PW91 predicts that ZrNi4Zn (F-43m) (-0.8% uniaxial strain along [001]) has a computed energy band gap of 0.00 eV.
DFT (PBEsol) gives In₂YLaO₆ (P3m1, no. 156) (pressurized to 9 GPa) a harmonic average of the effective mass of holes over crystal directions of 3.589 m₀.